Calculated properties

- 2H-phase MoS₂ (P63/mmc) with 2.08% C-for-S substitution (dopant concentration 7.7×10²⁰ cm⁻³), layered crystal in bulk form, neutral dopant superlattice, r2SCAN+rVV10 cell parameters of the undoped host, SOC excluded: HSE06 on r2SCAN+rVV10 geometries (remark: not checked against measurements) ΔEV on doping (host-core aligned) -0.175 eV, VBM spectral weight 80 %, percentage contribution of carbon to the valence band maximum (VBM) 3.5 %, shift of the conduction band minimum on doping, referenced to the host atomic cores 0.071 eV, CBM spectral weight 90 %, CBM weight on C 0.4 %
- GaAlAs₂ (P-4m2) with a substitutional Zn concentration of 6.8×10²⁰/cm³ (6.25% of Al lattice sites), long-range-ordered alloy, regularly spaced neutral dopants, constrained to the pristine r2SCAN cell, no SO coupling: r2SCAN meta-GGA (remark: not checked against measurements) ΔEV on doping (host-core aligned) 0.097 eV, VBM spectral weight 96 %, percentage contribution of zinc to the valence band maximum (VBM) 2.2 %, shift of the conduction band minimum on doping, referenced to the host atomic cores 0.042 eV, CBM spectral weight 99 %, CBM weight on Zn 0.3 %
- Ge-substituted cubic BN (F-43m) ([Ge] = 2.7×10²¹ cm⁻³, 3.12% of N sites), neutral impurities periodically arranged on sites of 3m symmetry, undoped crystal's r2SCAN cell dimensions, no spin-orbit interaction: HSE06 on r2SCAN geometries (remark: not checked against measurements; another form is close in energy, and other methods may prefer it) ΔEV on doping (host-core aligned) -0.414 eV, VBM spectral weight 72 %, percentage contribution of germanium to the valence band maximum (VBM) 3.2 %, minority-spin VBM minus majority-spin VBM 0.060 eV, shift of the conduction band minimum on doping, referenced to the host atomic cores 0.019 eV, CBM spectral weight 95 %
- 2H-MoSe2 (P63/mmc) with I on 1% of the Se sites (3.2×10²⁰ cm⁻³), bulk layered crystal, periodic array of neutral dopants, at the undoped r2SCAN+rVV10 lattice, no spin-orbit coupling: LAK on r2SCAN+rVV10 geometries (remark: not checked against measurements; its carriers are neither clearly free nor bound) ΔEV on doping (host-core aligned) -0.012 eV, VBM spectral weight 99 %, percentage contribution of iodine to the valence band maximum (VBM) 0.1 %, minority-spin VBM minus majority-spin VBM 0.015 eV
- GaAlAs₂ (space group P-4m2) with 12.5% of the Al atoms replaced by Mg (1.4×10²¹ cm⁻³), long-range-ordered alloy, regularly spaced neutral dopants, constrained to the pristine r2SCAN cell, no SO coupling: TASK on r2SCAN geometries (remark: not checked against measurements) ΔEV on doping (host-core aligned) 0.116 eV, VBM spectral weight 96 %, percentage contribution of magnesium to the valence band maximum (VBM) 0.8 %, shift of the conduction band minimum on doping, referenced to the host atomic cores 0.082 eV, CBM spectral weight 98 %, CBM weight on Mg 0.1 %
- Si3Ge (P-4m2) with Pb on 3.12% of the Ge sites (3.8×10²⁰ cm⁻³), ordered alloy, periodic array of neutral dopants, at the undoped r2SCAN lattice, no spin-orbit coupling: TASK on r2SCAN geometries (remark: not checked against measurements) ΔEV on doping (host-core aligned) 0.034 eV, VBM spectral weight 97 %, percentage contribution of lead to the valence band maximum (VBM) 2.6 %, shift of the conduction band minimum on doping, referenced to the host atomic cores -0.031 eV, CBM spectral weight 99 %, CBM weight on Pb 2.6 %
- ZnO (P63mc) with B on 1.39% of the Zn sites (5.9×10²⁰ cm⁻³), periodic array of neutral dopants, at the undoped r2SCAN lattice, no spin-orbit coupling: LAK on r2SCAN geometries (remark: not checked against measurements) ΔEV on doping (host-core aligned) -0.030 eV, VBM spectral weight 93 %, percentage contribution of boron to the valence band maximum (VBM) 0.0 %, shift of the conduction band minimum on doping, referenced to the host atomic cores -0.047 eV, CBM spectral weight 98 %, CBM weight on B 0.4 %
- Zn2SnO4 (P4122) with Sb on 6.25% of the Zn sites (1.5×10²¹ cm⁻³), periodic array of neutral dopants, site beside 4 O, at the undoped r2SCAN lattice, site symmetry 2, no spin-orbit coupling: TASK on r2SCAN geometries (remark: not checked against measurements) ΔEV on doping (host-core aligned) -0.059 eV, VBM spectral weight 95 %, percentage contribution of antimony to the valence band maximum (VBM) 0.1 %, shift of the conduction band minimum on doping, referenced to the host atomic cores 0.392 eV, CBM spectral weight 69 %, CBM weight on Sb 7.5 %
- InGaZnO4 (R3m) with Zr on 4% of the Zn sites (4.9×10²⁰ cm⁻³), crystal with Ga and Zn in separate layers, periodic array of neutral dopants, at the undoped r2SCAN lattice, no spin-orbit coupling: LAK on r2SCAN geometries (remark: not checked against measurements) ΔEV on doping (host-core aligned) -0.029 eV, VBM spectral weight 84 %, percentage contribution of zirconium to the valence band maximum (VBM) 0.1 %, shift of the conduction band minimum on doping, referenced to the host atomic cores -0.016 eV, CBM spectral weight 99 %, CBM weight on Zr 0.3 %
- monoclinic Ga₂O₃ (β phase, C2/m) with a substitutional Ce density of 6.3×10²⁰/cm³ (1.67% of the Ga lattice sites), ordered neutral dopants, site CN = 6 (O neighbors), undoped-host lattice (r2SCAN), w/o SOC: r2SCAN meta-GGA (remark: not checked against measurements; dopant states pin the Fermi level, so the carrier count is an estimate) ΔEV on doping (host-core aligned) -0.009 eV, VBM spectral weight 95 %, percentage contribution of cerium to the valence band maximum (VBM) 0.2 %, minority-spin VBM minus majority-spin VBM 0.001 eV, shift of the conduction band minimum on doping, referenced to the host atomic cores 0.064 eV, CBM spectral weight 96 %
- β-Ga₂O₃ (C2/m) with 4.17% Re occupancy of the Ga sublattice (N_Re = 1.6×10²¹ cm⁻³), uncharged dopants in a regular array, each next to 6 oxygen atoms, r2SCAN lattice as before doping, mirror-only site symmetry, SOC ignored: TASK on r2SCAN geometries (remark: not checked against measurements; dopant states pin the Fermi level, so the carrier count is an estimate) ΔEV on doping (host-core aligned) -0.044 eV, VBM spectral weight 98 %, percentage contribution of rhenium to the valence band maximum (VBM) 0.1 %, minority-spin VBM minus majority-spin VBM 0.019 eV, shift of the conduction band minimum on doping, referenced to the host atomic cores 0.043 eV, CBM spectral weight 57 %
- 2H-MoSe₂ (P63/mmc) doped on the Se site to Cl/(Cl + Se) = 6.25% (2.0×10²¹ cm⁻³), bulk vdW solid, neutral dopant array, undoped-host lattice parameters from r2SCAN+rVV10, site point group 3m, SOC off: TASK on r2SCAN+rVV10 geometries (remark: not checked against measurements; another form is close in energy, and other methods may prefer it; its carriers are neither clearly free nor bound) ΔEV on doping (host-core aligned) -0.057 eV, VBM spectral weight 97 %, percentage contribution of chlorine to the valence band maximum (VBM) 0.5 %, minority-spin VBM minus majority-spin VBM 0.087 eV
- Ta-substituted cubic SrTiO₃ (Pm-3m) ([Ta] = 2.1×10²¹ cm⁻³, 12.5% of Ti sites), regularly spaced neutral dopants, constrained to the pristine r2SCAN cell, no SO coupling: TASK on r2SCAN geometries (remark: not checked against measurements; forms that distort the whole host were lower) ΔEV on doping (host-core aligned) -0.184 eV, VBM spectral weight 99 %, percentage contribution of tantalum to the valence band maximum (VBM) 0.0 %, minority-spin VBM minus majority-spin VBM -0.011 eV, shift of the conduction band minimum on doping, referenced to the host atomic cores 0.108 eV, CBM spectral weight 98 %
- InAlP₂ (P-4m2) with a substitutional Be concentration of 6.8×10²⁰/cm³ (6.25% of In lattice sites), long-range-ordered alloy, regularly spaced neutral dopants, constrained to the pristine r2SCAN cell, no SO coupling: TASK on r2SCAN geometries (remark: not checked against measurements) ΔEV on doping (host-core aligned) 0.056 eV, VBM spectral weight 98 %, percentage contribution of beryllium to the valence band maximum (VBM) 0.5 %, shift of the conduction band minimum on doping, referenced to the host atomic cores 0.069 eV, CBM spectral weight 99 %, CBM weight on Be 0.8 %
- GaAlAs₂ (P-4m2) with a substitutional C concentration of 6.8×10²⁰/cm³ (3.12% of As lattice sites), long-range-ordered alloy, regularly spaced neutral dopants, constrained to the pristine r2SCAN cell, no SO coupling: TASK on r2SCAN geometries (remark: not checked against measurements) ΔEV on doping (host-core aligned) 0.052 eV, VBM spectral weight 98 %, percentage contribution of carbon to the valence band maximum (VBM) 1.8 %, shift of the conduction band minimum on doping, referenced to the host atomic cores 0.012 eV, CBM spectral weight 98 %, CBM weight on C 1.5 %
- 2H-phase WSe₂ (P63/mmc) with 1.56% Cl-for-Se substitution (dopant concentration 5.0×10²⁰ cm⁻³), layered crystal in bulk form, neutral dopant superlattice, r2SCAN+rVV10 cell parameters of the undoped host, SOC excluded: LAK on r2SCAN+rVV10 geometries (remark: not checked against measurements) ΔEV on doping (host-core aligned) -0.023 eV, VBM spectral weight 99 %, percentage contribution of chlorine to the valence band maximum (VBM) 0.2 %, minority-spin VBM minus majority-spin VBM 0.013 eV, shift of the conduction band minimum on doping, referenced to the host atomic cores -0.057 eV, CBM spectral weight 90 %
- cubic SiC (3C, F-43m) with 3.12% of the silicon atoms replaced by lead (1.5×10²¹ cm⁻³), regularly spaced neutral dopants, constrained to the pristine r2SCAN cell, no SO coupling: r2SCAN meta-GGA (remark: not checked against measurements) ΔEV on doping (host-core aligned) 0.053 eV, VBM spectral weight 86 %, percentage contribution of lead to the valence band maximum (VBM) 4.5 %, shift of the conduction band minimum on doping, referenced to the host atomic cores 0.065 eV, CBM spectral weight 96 %, CBM weight on Pb 3.2 %
- Cl-substituted CdTe (F-43m, 3.12% Cl occupancy on the Te site, 4.5×10²⁰ cm⁻³), periodically repeated neutral impurity, at the pure host's r2SCAN+rVV10 lattice constants, SOC not included: TASK on r2SCAN geometries (remark: not checked against measurements) ΔEV on doping (host-core aligned) -0.066 eV, VBM spectral weight 95 %, percentage contribution of chlorine to the valence band maximum (VBM) 0.3 %, shift of the conduction band minimum on doping, referenced to the host atomic cores -0.155 eV, CBM spectral weight 94 %, CBM weight on Cl 1.2 %
- hafnium-doped α-Ga₂O₃ (R-3c), 6.25% Ga-site substitution, 2.6×10²¹ cm⁻³, regularly spaced neutral dopants, constrained to the pristine r2SCAN cell, no SO coupling: TASK on r2SCAN geometries (remark: not checked against measurements) ΔEV on doping (host-core aligned) -0.142 eV, VBM spectral weight 93 %, percentage contribution of hafnium to the valence band maximum (VBM) 0.2 %, shift of the conduction band minimum on doping, referenced to the host atomic cores 0.054 eV, CBM spectral weight 96 %, CBM weight on Hf 1.2 %
- Cd-doped 4H-SiC (P6₃mc, 1.56% of C sites substituted, 7.6×10²⁰ cm⁻³), neutral impurity under periodic boundary conditions, hexagonal-layer site surrounded by 4 Si, site-symmetry group 3m, cell held at the undoped r2SCAN lattice, without spin-orbit coupling: LAK on r2SCAN geometries (remark: not checked against measurements) ΔEV on doping (host-core aligned) -0.100 eV, VBM spectral weight 87 %, percentage contribution of cadmium to the valence band maximum (VBM) 0.4 %, minority-spin VBM minus majority-spin VBM 0.019 eV, shift of the conduction band minimum on doping, referenced to the host atomic cores 0.034 eV, CBM spectral weight 89 %
- GaP (F-43m) with 6.25% of the Ga atoms replaced by Mg (1.5×10²¹ cm⁻³), regularly spaced neutral dopants, constrained to the pristine r2SCAN cell, no SO coupling: HSE06 on r2SCAN geometries (remark: not checked against measurements) ΔEV on doping (host-core aligned) 0.103 eV, VBM spectral weight 97 %, percentage contribution of magnesium to the valence band maximum (VBM) 0.8 %, shift of the conduction band minimum on doping, referenced to the host atomic cores 0.086 eV, CBM spectral weight 96 %, CBM weight on Mg 0.9 %
- InN in the P63mc structure containing 8.9×10²⁰ silicon impurities per cubic centimeter on 2.78% of the indium lattice positions, regularly spaced neutral dopants, constrained to the pristine r2SCAN cell, no SO coupling: r2SCAN meta-GGA (remark: not checked against measurements) ΔEV on doping (host-core aligned) -0.031 eV, VBM spectral weight 89 %, percentage contribution of silicon to the valence band maximum (VBM) 0.2 %
- GaAs (F-43m) with F on 6.25% of the As sites (1.4×10²¹ cm⁻³), periodic array of neutral dopants, at the undoped r2SCAN lattice, site symmetry mm2, no spin-orbit coupling: HSE06 on r2SCAN geometries (remark: not checked against measurements; the host is distorted throughout the cell) ΔEV on doping (host-core aligned) -0.177 eV, VBM spectral weight 75 %, percentage contribution of fluorine to the valence band maximum (VBM) 0.6 %, shift of the conduction band minimum on doping, referenced to the host atomic cores 0.178 eV, CBM spectral weight 57 %, CBM weight on F 0.2 %
- HfS2 (P-3m1) with N on 1.04% of the S sites (3.1×10²⁰ cm⁻³), bulk layered crystal, periodic array of neutral dopants, at the undoped r2SCAN+rVV10 lattice, no spin-orbit coupling: LAK on r2SCAN+rVV10 geometries (remark: not checked against measurements) ΔEV on doping (host-core aligned) 0.013 eV, VBM spectral weight 97 %, percentage contribution of nitrogen to the valence band maximum (VBM) 0.2 %, shift of the conduction band minimum on doping, referenced to the host atomic cores 0.030 eV, CBM spectral weight 95 %, CBM weight on N 0.0 %
- AlP (F-43m) with 6.25% of the Al atoms replaced by Mg (1.5×10²¹ cm⁻³), regularly spaced neutral dopants, constrained to the pristine r2SCAN cell, no SO coupling: HSE06 on r2SCAN geometries (remark: not checked against measurements) ΔEV on doping (host-core aligned) 0.130 eV, VBM spectral weight 91 %, percentage contribution of magnesium to the valence band maximum (VBM) 1.2 %, shift of the conduction band minimum on doping, referenced to the host atomic cores 0.075 eV, CBM spectral weight 99 %, CBM weight on Mg 1.1 %
- Tl-substituted InSb (F-43m, 3.12% Tl occupancy on the In site, 4.5×10²⁰ cm⁻³), periodically repeated neutral impurity, at the pure host's r2SCAN+rVV10 lattice constants, SOC not included: HSE06 on r2SCAN geometries (remark: not checked against measurements) ΔEV on doping (host-core aligned) 0.013 eV, VBM spectral weight 100 %, percentage contribution of thallium to the valence band maximum (VBM) 0.7 %, shift of the conduction band minimum on doping, referenced to the host atomic cores -0.043 eV, CBM spectral weight 99 %, CBM weight on Tl 2.6 %
- AlSb (F-43m) with C on 3.12% of the Sb sites (5.4×10²⁰ cm⁻³), periodic array of neutral dopants, at the undoped r2SCAN+rVV10 lattice, no spin-orbit coupling: HSE06 on r2SCAN geometries (remark: not checked against measurements) ΔEV on doping (host-core aligned) 0.073 eV, VBM spectral weight 95 %, percentage contribution of carbon to the valence band maximum (VBM) 0.8 %, shift of the conduction band minimum on doping, referenced to the host atomic cores -0.004 eV, CBM spectral weight 59 %, CBM weight on C 4.8 %
- 3C-SiC (F-43m) with Se on 3.12% of the Si sites (1.5×10²¹ cm⁻³), periodic array of neutral dopants, at the undoped r2SCAN lattice, site symmetry -43m, no spin-orbit coupling: LAK on r2SCAN geometries (remark: not checked against measurements; another form is close in energy, and other methods may prefer it) ΔEV on doping (host-core aligned) -0.097 eV, VBM spectral weight 99 %, percentage contribution of selenium to the valence band maximum (VBM) 0.5 %, shift of the conduction band minimum on doping, referenced to the host atomic cores -0.232 eV, CBM spectral weight 97 %, CBM weight on Se 9.0 %
- P-doped In₂O₃ (Ia-3, 9.5×10²⁰ cm⁻³, 3.12% of In sites substituted), ordered array of neutral impurities, 6 nearest-neighbor O, pure host's r2SCAN lattice, local symmetry 2, spin-orbit coupling neglected: TASK on r2SCAN geometries (remark: not checked against measurements) ΔEV on doping (host-core aligned) -0.085 eV, VBM spectral weight 73 %, percentage contribution of phosphorus to the valence band maximum (VBM) 0.0 %, shift of the conduction band minimum on doping, referenced to the host atomic cores -0.229 eV, CBM spectral weight 91 %, CBM weight on P 0.8 %
- HfS₂(P-3m1):Ta_Hf 11.1%, 1.7×10²¹ cm⁻³, layered crystal in bulk form, neutral dopant superlattice, r2SCAN+rVV10 cell parameters of the undoped host, SOC excluded: LAK on r2SCAN+rVV10 geometries (remark: not checked against measurements) ΔEV on doping (host-core aligned) -0.029 eV, VBM spectral weight 99 %, percentage contribution of tantalum to the valence band maximum (VBM) 0.1 %, minority-spin VBM minus majority-spin VBM 0.003 eV, shift of the conduction band minimum on doping, referenced to the host atomic cores -0.229 eV, CBM spectral weight 74 %
- α-phase Ga₂O₃ (R-3c) where Mo occupies 1.56% of the Ga sites, dopant density 6.5 × 10²⁰ cm⁻³, regularly spaced neutral dopants, constrained to the pristine r2SCAN cell, no SO coupling: TASK on r2SCAN geometries (remark: not checked against measurements) ΔEV on doping (host-core aligned) -0.015 eV, VBM spectral weight 98 %, percentage contribution of molybdenum to the valence band maximum (VBM) 0.1 %, minority-spin VBM minus majority-spin VBM 0.004 eV, shift of the conduction band minimum on doping, referenced to the host atomic cores 0.050 eV, CBM spectral weight 98 %
- Si₃Ge (P-4m2) with a substitutional N concentration of 3.8×10²⁰/cm³ (1.04% of Si lattice sites), ordered alloy, neutral dopants repeated periodically, site with 4 Si neighbors, r2SCAN lattice constants of the undoped host, site symmetry m (Cs), SOC neglected: LAK on r2SCAN geometries (remark: not checked against measurements; another form is close in energy, and other methods may prefer it) ΔEV on doping (host-core aligned) -0.008 eV, VBM spectral weight 94 %, percentage contribution of nitrogen to the valence band maximum (VBM) 1.0 %, minority-spin VBM minus majority-spin VBM -0.010 eV, shift of the conduction band minimum on doping, referenced to the host atomic cores 0.003 eV, CBM spectral weight 97 %